Relaxed structures from a DFT study of a neutral Sb atom on As's site in clean GaAs(110), strained by −3.0% in its plane

They can include metastable forms and reference structures, such as a clean host or a free molecule. Learned potentials proposed many of the starting structures, and made any amorphous part.

A slab (As53Ga54H12Sb), relaxed in r2SCAN+rVV10 with the first 24 atoms held:
120
Lattice="11.6212 0 0 0 10.9565 0 0 0 30" pbc="T T F"
H 0 0.875 6
H 3.874 0.875 6
H 7.747 0.875 6
H 1.937 3.256 6.033
H 5.811 3.256 6.033
H 9.684 3.256 6.033
H 0 6.354 6
H 3.874 6.354 6
H 7.747 6.354 6
H 1.937 8.734 6.033
H 5.811 8.734 6.033
H 9.684 8.734 6.033
Ga 0 0 7.303
Ga 3.874 0 7.303
Ga 7.747 0 7.303
As 1.937 4.109 7.303
As 5.811 4.109 7.303
As 9.684 4.109 7.303
Ga 0 5.478 7.303
Ga 3.874 5.478 7.303
Ga 7.747 5.478 7.303
As 1.937 9.587 7.303
As 5.811 9.587 7.303
As 9.684 9.587 7.303
As 0 1.261 9.349
As 3.874 1.261 9.349
As 7.747 1.261 9.349
Ga 1.937 2.675 9.282
Ga 5.81 2.675 9.281
Ga 9.684 2.675 9.281
As 0 6.739 9.35
As 3.873 6.739 9.35
As 7.747 6.74 9.349
Ga 1.937 8.153 9.281
Ga 5.81 8.153 9.281
Ga 9.685 8.153 9.281
As 1.937 3.993 11.336
As 5.81 3.994 11.333
As 9.684 3.994 11.333
As 1.937 9.472 11.334
As 5.81 9.472 11.333
As 9.685 9.472 11.333
Ga 0 5.407 11.369
Ga 3.873 5.407 11.369
Ga 7.747 5.407 11.367
Ga 0 10.885 11.368
Ga 3.873 10.885 11.368
Ga 7.747 10.885 11.367
As 0 1.259 13.39
As 3.873 1.259 13.39
As 7.747 1.259 13.389
Ga 1.937 2.672 13.382
Ga 5.81 2.671 13.376
Ga 9.684 2.671 13.376
As 0.001 6.737 13.391
As 3.873 6.737 13.391
As 7.747 6.738 13.388
Ga 1.937 8.15 13.378
Ga 5.81 8.15 13.376
Ga 9.685 8.15 13.377
As 1.937 3.992 15.429
As 5.81 3.993 15.419
As 9.685 3.993 15.42
Ga 0.001 5.405 15.414
Ga 3.873 5.405 15.414
Ga 7.747 5.404 15.409
As 1.937 9.47 15.424
As 5.809 9.471 15.421
As 9.686 9.471 15.421
Ga 0.002 10.884 15.414
Ga 3.872 10.884 15.414
Ga 7.748 10.882 15.411
As 0.002 1.262 17.438
As 3.872 1.261 17.437
As 7.747 1.263 17.431
As 0.002 6.735 17.44
As 3.872 6.735 17.44
As 7.747 6.739 17.43
Ga 1.937 2.676 17.484
Ga 5.81 2.674 17.467
Ga 9.685 2.674 17.468
Ga 5.808 8.149 17.467
Ga 9.686 8.149 17.468
Ga 1.937 8.151 17.474
Ga 7.747 5.406 19.444
Ga 7.747 10.883 19.444
As 1.937 3.979 19.549
As 5.813 3.981 19.521
As 9.682 3.981 19.521
Ga -0.001 5.4 19.458
Ga 3.875 5.4 19.458
As 1.937 9.454 19.532
As 5.811 9.463 19.516
As 9.684 9.463 19.516
Ga 0.002 10.882 19.452
Ga 3.872 10.882 19.452
As 3.876 1.269 21.485
As 7.747 1.264 21.479
As 11.619 1.269 21.485
As 3.88 6.749 21.489
As 11.615 6.749 21.489
As 7.747 6.757 21.472
Ga 5.814 2.7 21.626
Ga 9.681 2.7 21.626
Ga 1.937 8.173 21.643
Ga 5.811 8.188 21.622
Ga 9.684 8.188 21.622
Ga 1.937 2.697 21.661
Ga 7.748 5.003 23.099
Ga 3.876 10.481 23.132
Ga 7.747 10.481 23.13
Ga 11.619 10.481 23.132
Ga 3.945 5.057 23.185
Ga 11.551 5.056 23.185
As 5.847 3.793 23.834
As 9.648 3.793 23.834
As 1.937 9.284 23.848
As 5.812 9.276 23.838
As 9.683 9.276 23.838
Sb 1.937 3.767 24.123

A slab (As53Ga54H12Sb), relaxed in r2SCAN+rVV10 with the first 24 atoms held:
120
Lattice="11.6212 0 0 0 10.9565 0 0 0 30" pbc="T T F"
H 0 0.875 6
H 3.874 0.875 6
H 7.747 0.875 6
H 1.937 3.256 6.033
H 5.811 3.256 6.033
H 9.684 3.256 6.033
H 0 6.354 6
H 3.874 6.354 6
H 7.747 6.354 6
H 1.937 8.734 6.033
H 5.811 8.734 6.033
H 9.684 8.734 6.033
Ga 0 0 7.303
Ga 3.874 0 7.303
Ga 7.747 0 7.303
As 1.937 4.109 7.303
As 5.811 4.109 7.303
As 9.684 4.109 7.303
Ga 0 5.478 7.303
Ga 3.874 5.478 7.303
Ga 7.747 5.478 7.303
As 1.937 9.587 7.303
As 5.811 9.587 7.303
As 9.684 9.587 7.303
As 0 1.261 9.349
As 3.874 1.261 9.349
As 7.748 1.261 9.349
Ga 1.937 2.674 9.281
Ga 5.81 2.674 9.281
Ga 9.684 2.675 9.281
As 0 6.739 9.35
As 3.874 6.74 9.348
As 7.747 6.739 9.35
Ga 1.937 8.154 9.282
Ga 5.811 8.154 9.282
Ga 9.684 8.152 9.281
As 1.938 3.993 11.334
As 5.81 3.993 11.334
As 9.684 3.995 11.334
As 1.937 9.473 11.336
As 5.81 9.473 11.336
As 9.684 9.471 11.333
Ga 0.002 5.406 11.369
Ga 3.874 5.407 11.365
Ga 7.746 5.406 11.369
Ga -0.001 10.885 11.366
Ga 3.874 10.886 11.369
Ga 7.748 10.885 11.366
As -0.001 1.259 13.387
As 3.874 1.258 13.392
As 7.748 1.259 13.387
Ga 1.937 2.671 13.379
Ga 5.81 2.671 13.379
Ga 9.684 2.673 13.377
As 0.003 6.737 13.391
As 3.874 6.739 13.384
As 7.744 6.737 13.391
Ga 9.684 8.144 13.375
Ga 1.937 8.153 13.382
Ga 5.81 8.152 13.382
As 1.938 3.991 15.425
As 5.809 3.991 15.425
As 9.684 4.003 15.417
Ga 0.005 5.408 15.416
Ga 3.874 5.407 15.405
Ga 7.743 5.408 15.416
As 1.936 9.471 15.432
As 5.811 9.471 15.431
As 9.684 9.462 15.419
Ga 3.874 10.883 15.416
Ga 7.753 10.879 15.406
Ga 11.616 10.879 15.405
As 3.874 1.257 17.44
As 7.764 1.261 17.422
As 11.604 1.261 17.422
As 0.002 6.739 17.443
As 3.874 6.739 17.427
As 7.746 6.74 17.443
Ga 1.926 2.658 17.467
Ga 5.821 2.658 17.467
Ga 9.684 2.696 17.469
Ga 9.684 8.149 17.474
Ga 1.935 8.152 17.486
Ga 5.812 8.152 17.486
Ga 3.874 5.354 19.401
Ga 7.764 10.886 19.435
Ga 11.605 10.886 19.435
As 1.924 3.963 19.519
As 5.824 3.963 19.52
As 9.684 4.008 19.526
Ga 0.01 5.42 19.469
Ga 7.737 5.42 19.469
As 9.684 9.442 19.536
As 1.923 9.475 19.537
As 5.825 9.475 19.537
Ga 3.874 10.879 19.457
As 3.874 1.27 21.483
As 7.762 1.275 21.464
As 11.606 1.275 21.463
As 7.75 6.75 21.522
As 11.619 6.749 21.522
Ga 1.929 2.686 21.63
Ga 5.819 2.686 21.63
Ga 9.684 2.72 21.621
Sb 3.874 6.727 21.601
Ga 9.684 8.169 21.658
Ga 1.847 8.282 21.694
Ga 5.901 8.282 21.694
Ga 0.013 4.99 23.163
Ga 7.735 4.99 23.163
Ga 3.874 10.523 23.172
Ga 7.767 10.542 23.162
Ga 11.602 10.542 23.162
Ga 3.874 4.825 23.323
As 9.684 3.79 23.844
As 1.872 3.674 23.898
As 5.876 3.673 23.898
As 9.685 9.297 23.851
As 1.911 9.371 23.91
As 5.836 9.371 23.91

A slab (As53Ga54H12Sb), relaxed in r2SCAN+rVV10 with the first 24 atoms held:
120
Lattice="11.6212 0 0 0 10.9565 0 0 0 30" pbc="T T F"
H 0 0.875 6
H 3.874 0.875 6
H 7.747 0.875 6
H 1.937 3.256 6.033
H 5.811 3.256 6.033
H 9.684 3.256 6.033
H 0 6.354 6
H 3.874 6.354 6
H 7.747 6.354 6
H 1.937 8.734 6.033
H 5.811 8.734 6.033
H 9.684 8.734 6.033
Ga 0 0 7.303
Ga 3.874 0 7.303
Ga 7.747 0 7.303
As 1.937 4.109 7.303
As 5.811 4.109 7.303
As 9.684 4.109 7.303
Ga 0 5.478 7.303
Ga 3.874 5.478 7.303
Ga 7.747 5.478 7.303
As 1.937 9.587 7.303
As 5.811 9.587 7.303
As 9.684 9.587 7.303
As 7.747 1.261 9.35
Ga 1.937 2.672 9.276
Ga 5.809 2.673 9.281
Ga 9.686 2.673 9.281
As 0 6.741 9.349
As 3.874 6.741 9.35
Ga 1.937 8.155 9.283
Ga 5.811 8.154 9.281
Ga 9.683 8.154 9.281
As 0 1.259 9.35
As 3.873 1.259 9.35
As 7.747 6.738 9.35
As 1.937 3.996 11.322
As 5.807 3.993 11.332
As 9.688 3.993 11.332
As 1.937 9.472 11.338
As 5.812 9.472 11.334
As 9.683 9.472 11.334
Ga 0 5.41 11.369
Ga 3.874 5.41 11.369
Ga 7.747 5.4 11.366
Ga -0.001 10.885 11.372
Ga 3.875 10.885 11.372
Ga 7.747 10.887 11.37
As 0 1.259 13.394
As 3.873 1.259 13.394
As 7.747 1.271 13.387
Ga 1.937 2.674 13.359
Ga 5.807 2.676 13.38
Ga 9.688 2.676 13.38
As 3.875 6.736 13.395
As 7.747 6.724 13.389
As 11.62 6.736 13.395
Ga 1.937 8.147 13.382
Ga 5.817 8.142 13.374
Ga 9.678 8.142 13.374
As 1.937 3.998 15.396
As 5.812 3.994 15.431
As 9.683 3.994 15.431
Ga 3.878 5.408 15.424
Ga 7.747 5.411 15.427
Ga 11.616 5.408 15.424
As 1.937 9.468 15.427
As 5.829 9.47 15.412
As 9.666 9.47 15.412
Ga 3.887 10.864 15.407
Ga 7.747 10.903 15.412
Ga 11.608 10.864 15.407
As 3.892 1.229 17.432
As 11.603 1.229 17.432
As 7.747 1.265 17.448
Ga 1.937 2.602 17.378
As 3.89 6.767 17.435
As 11.605 6.767 17.435
Ga 5.806 2.676 17.48
Ga 9.689 2.676 17.48
As 7.747 6.745 17.454
Ga 1.937 8.159 17.485
Ga 5.822 8.178 17.476
Ga 9.673 8.178 17.476
As 5.826 3.977 19.542
As 9.669 3.977 19.542
Ga 7.748 5.399 19.466
Ga 3.966 5.482 19.473
Ga 11.529 5.482 19.473
As 1.937 9.46 19.545
Ga 0.007 10.89 19.481
Ga 3.867 10.89 19.481
Ga 7.748 10.89 19.47
Sb 1.937 3.951 19.575
As 5.81 9.468 19.551
As 9.685 9.468 19.551
As 7.748 1.274 21.509
As 3.893 6.773 21.529
As 7.747 6.751 21.5
As 11.602 6.773 21.529
As 3.885 1.237 21.553
As 11.61 1.237 21.553
Ga 5.806 2.701 21.657
Ga 9.69 2.701 21.657
Ga 1.937 8.18 21.651
Ga 5.827 8.2 21.675
Ga 9.668 8.2 21.675
Ga 1.937 2.628 21.829
Ga 7.748 5.01 23.149
Ga 0.002 5.012 23.168
Ga 3.872 5.012 23.168
Ga 3.894 10.442 23.189
Ga 11.601 10.442 23.189
Ga 7.748 10.503 23.178
As 5.812 3.806 23.862
As 9.683 3.806 23.862
As 1.937 9.254 23.876
As 5.84 9.267 23.902
As 9.655 9.267 23.902
As 1.937 3.851 23.967

A slab (As53Ga54H12Sb), relaxed in r2SCAN+rVV10 with the first 24 atoms held:
120
Lattice="11.6212 0 0 0 10.9565 0 0 0 30" pbc="T T F"
H 0 0.875 6
H 3.874 0.875 6
H 7.747 0.875 6
H 1.937 3.256 6.033
H 5.811 3.256 6.033
H 9.684 3.256 6.033
H 0 6.354 6
H 3.874 6.354 6
H 7.747 6.354 6
H 1.937 8.734 6.033
H 5.811 8.734 6.033
H 9.684 8.734 6.033
Ga 0 0 7.303
Ga 3.874 0 7.303
Ga 7.747 0 7.303
As 1.937 4.109 7.303
As 5.811 4.109 7.303
As 9.684 4.109 7.303
Ga 0 5.478 7.303
Ga 3.874 5.478 7.303
Ga 7.747 5.478 7.303
As 1.937 9.587 7.303
As 5.811 9.587 7.303
As 9.684 9.587 7.303
Ga 1.936 2.674 9.282
Ga 5.812 2.674 9.282
Ga 9.684 2.676 9.283
As 0.002 6.739 9.349
As 3.874 6.744 9.341
As 7.745 6.739 9.349
Ga 9.684 8.148 9.279
Ga 1.936 8.156 9.283
Ga 5.812 8.156 9.283
As 3.874 1.26 9.352
As 7.749 1.26 9.35
As 11.62 1.26 9.35
As 1.937 3.993 11.335
As 5.811 3.993 11.335
As 9.684 4.005 11.331
Ga 3.874 5.408 11.35
As 1.936 9.471 11.34
As 5.812 9.471 11.34
As 9.684 9.459 11.334
Ga 0.003 5.412 11.371
Ga 7.744 5.412 11.372
Ga 3.874 10.883 11.373
Ga 7.755 10.878 11.366
Ga 11.614 10.878 11.366
As 3.874 1.256 13.396
As 7.767 1.258 13.381
As 11.601 1.258 13.381
Ga 1.923 2.651 13.369
Ga 5.824 2.651 13.37
Ga 9.684 2.692 13.378
As -0.001 6.737 13.4
As 3.874 6.74 13.363
As 7.748 6.737 13.4
Ga 1.932 8.151 13.389
Ga 5.815 8.152 13.389
Ga 9.684 8.152 13.391
Ga 3.874 5.328 15.316
As 1.918 3.959 15.416
As 5.83 3.959 15.416
As 9.684 3.999 15.438
Ga 0.005 5.408 15.427
Ga 7.742 5.408 15.427
As 1.919 9.5 15.421
As 5.828 9.5 15.422
As 9.684 9.473 15.44
Ga 3.874 10.889 15.43
Ga 7.762 10.907 15.418
Ga 11.606 10.907 15.418
As 3.874 1.26 17.459
As 7.751 1.264 17.462
As 11.617 1.264 17.462
Ga 1.938 2.673 17.495
Ga 5.809 2.673 17.495
Ga 9.684 2.684 17.494
Sb 3.873 6.721 17.467
As 7.762 6.736 17.458
As 11.607 6.736 17.458
Ga 9.684 8.148 17.491
Ga 1.843 8.236 17.496
Ga 5.904 8.236 17.496
Ga 0.006 5.404 19.481
Ga 7.742 5.404 19.481
As 9.684 9.46 19.548
Ga 3.874 10.89 19.483
Ga 7.764 10.908 19.499
Ga 11.605 10.907 19.5
As 1.916 3.943 19.583
As 5.832 3.943 19.583
As 9.684 3.985 19.556
Ga 3.874 5.325 19.613
As 1.919 9.491 19.572
As 5.829 9.491 19.572
As 3.874 1.267 21.528
As 0.002 6.747 21.514
As 7.746 6.747 21.514
As 7.77 1.262 21.551
As 11.598 1.262 21.551
As 3.874 6.75 21.581
Ga 1.92 2.675 21.69
Ga 5.827 2.675 21.69
Ga 9.684 2.721 21.68
Ga 1.932 8.182 21.664
Ga 5.815 8.182 21.664
Ga 9.684 8.176 21.654
Ga 0.004 5.013 23.173
Ga 3.874 4.997 23.213
Ga 7.744 5.013 23.173
Ga 3.874 10.475 23.171
Ga 7.761 10.462 23.183
Ga 11.608 10.462 23.183
As 1.927 3.794 23.891
As 5.821 3.794 23.891
As 9.685 3.823 23.889
As 9.684 9.238 23.885
As 1.936 9.274 23.88
As 5.812 9.273 23.88

A slab (As53Ga54H12Sb), relaxed in r2SCAN+rVV10 with the first 24 atoms held:
120
Lattice="11.6212 0 0 0 10.9565 0 0 0 30" pbc="T T F"
H 0 0.875 6
H 3.874 0.875 6
H 7.747 0.875 6
H 1.937 3.256 6.033
H 5.811 3.256 6.033
H 9.684 3.256 6.033
H 0 6.354 6
H 3.874 6.354 6
H 7.747 6.354 6
H 1.937 8.734 6.033
H 5.811 8.734 6.033
H 9.684 8.734 6.033
Ga 0 0 7.303
Ga 3.874 0 7.303
Ga 7.747 0 7.303
As 1.937 4.109 7.303
As 5.811 4.109 7.303
As 9.684 4.109 7.303
Ga 0 5.478 7.303
Ga 3.874 5.478 7.303
Ga 7.747 5.478 7.303
As 1.937 9.587 7.303
As 5.811 9.587 7.303
As 9.684 9.587 7.303
As 7.764 1.262 9.344
As 11.605 1.262 9.344
Ga 1.925 2.66 9.273
Ga 5.823 2.659 9.273
Ga 9.684 2.691 9.286
As 3.874 6.746 9.334
Ga 1.93 8.157 9.289
Ga 5.817 8.156 9.289
Ga 9.684 8.159 9.29
As 3.874 1.26 9.352
As 7.75 6.739 9.355
As 11.619 6.739 9.355
As 1.917 3.963 11.328
As 5.83 3.963 11.328
As 9.684 4.002 11.349
Ga 3.874 5.334 11.281
As 1.919 9.502 11.33
As 5.829 9.502 11.33
Ga 0.005 5.413 11.38
Ga 7.742 5.413 11.38
As 9.684 9.473 11.351
Ga 3.874 10.892 11.38
Ga 7.763 10.909 11.373
Ga 11.606 10.909 11.373
As 3.874 1.258 13.41
As 7.752 1.263 13.415
As 11.617 1.263 13.415
Ga 1.938 2.671 13.4
Ga 5.809 2.671 13.4
Ga 9.684 2.683 13.401
Sb 3.874 6.726 13.426
As 7.762 6.736 13.413
As 11.606 6.735 13.412
Ga 9.684 8.148 13.4
Ga 1.841 8.236 13.4
Ga 5.906 8.236 13.401
Ga 0.006 5.408 15.445
Ga 7.742 5.408 15.445
As 9.684 9.472 15.449
Ga 3.874 10.89 15.442
As 1.918 3.957 15.476
As 5.83 3.957 15.476
As 9.684 3.999 15.453
As 1.918 9.502 15.47
As 5.83 9.502 15.47
Ga 7.763 10.909 15.46
Ga 11.605 10.909 15.46
Ga 3.874 5.327 15.57
As 3.873 1.255 17.476
As 7.768 1.258 17.496
As 11.601 1.258 17.497
Ga 1.923 2.651 17.527
Ga 5.824 2.651 17.527
Ga 9.684 2.694 17.517
As -0.001 6.737 17.472
As 3.873 6.74 17.522
As 7.748 6.737 17.472
Ga 1.932 8.153 17.506
Ga 5.815 8.152 17.506
Ga 9.684 8.152 17.501
Ga 0.004 5.408 19.496
Ga 3.874 5.406 19.532
Ga 7.744 5.408 19.496
Ga 3.874 10.876 19.492
Ga 7.756 10.87 19.503
Ga 11.613 10.87 19.503
As 1.937 3.979 19.571
As 5.811 3.979 19.57
As 9.684 3.993 19.572
As 9.684 9.439 19.571
As 1.936 9.454 19.567
As 5.812 9.454 19.567
As 3.874 1.267 21.525
As 7.75 1.265 21.531
As 11.618 1.265 21.532
As 0.004 6.743 21.536
As 7.743 6.743 21.536
As 3.874 6.746 21.564
Ga 1.935 2.695 21.674
Ga 5.813 2.695 21.673
Ga 9.684 2.7 21.672
Ga 1.936 8.179 21.679
Ga 5.811 8.179 21.679
Ga 9.684 8.166 21.68
Ga 0.003 4.994 23.18
Ga 3.874 4.99 23.197
Ga 7.745 4.994 23.18
Ga 3.874 10.483 23.176
Ga 7.751 10.479 23.18
Ga 11.619 10.479 23.18
As 1.934 3.784 23.89
As 5.814 3.784 23.89
As 9.685 3.794 23.886
As 1.937 9.282 23.889
As 5.811 9.282 23.888
As 9.684 9.272 23.888
